DFT results

orthorhombic Hf2Zr10AlGaSb4 (space group Imm2)
functional: HSE12
remark: doubtful: it includes the strain energy of another functional's geometry
energy of mixing from HfZr5GaSb2 and HfZr5AlSb2 in the Amm2 structure: 0.197 meV/atom